Calculated properties

According to DFT-r2SCAN, Cr substituting for Si in thortveitite (Sc2Si2O7) in C2/m (1 in 8) has a net spin moment of the cell of 2 μB.

According to SevenNet-0 (machine-learned potential), P on the Te site in Sn3AsTe2 in P-1, no. 2 (on 1 of 12 sublattice sites) has a substitution energy of 0.7 eV.

At the MACE-MPA-0 (machine-learned potential) level, the (010) surface plane of FeNiSe4 in P21/c, no. 14 (11.6 Å thick) shows a surface energy of 0.4 J/m².

At the PET-MAD-S 1.6 (machine-learned potential) level, ScRhPtSn in I-4m2, no. 119 shows a volume of 17 Å³ per atom.

At the DFT-HSE06 level, the (010) surface plane of Cd2Hg2ZnS5 in Cm, no. 8 (8.1 Å thick) shows a mean distance to the nearest neighbour of 2.414 Å, a distance between the film's outermost nuclei of 6.611 Å and a shortest distance between two atoms of 2.271 Å.

According to DFT-PBEsol, Pt6Cu5As in Immm, no. 71 has a bulk modulus of 219 GPa.

According to DFT-HSE06, the (110) surface of HfTiSi4 in Pmma (7.6 Å film) (remark: doubtful: it includes the strain energy of another functional's geometry) has a surface energy of 1.7 J/m².

According to DFT-PBEsol, Cr on the vanadium site in TaVO5 in Pnma, no. 62 (on 1 of 4 sublattice sites) has a net spin moment of the cell of 1 μB and a largest spin moment on one atom of 0.620 μB.

At the HSE06@PBE level, the (100) surface plane of Ga5PAs4 in Imm2, no. 44 (6.0 Å thick) shows an ionization energy of 5.5 eV.

At the DFT-PBEsol level, BaSbAs2 in C2/m, no. 12 shows a calculated band gap of 0.0 eV.

According to HSEsol, the (010) surface plane of Ag3BrI2 in Imm2, no. 44 (13.5 Å thick) has an ionization energy of 6.7 eV.

At the DFT-PBEsol level, the (10-10) surface plane of LuPtSn in P-62m, no. 189 (6.4 Å thick) shows a work function of 3.7 eV.